Computed values

Ca2MgPd3As4 in P-4m2, #115 | r²SCAN | ρλ along the worst axis 32.7 ×10⁻¹⁶ Ω m²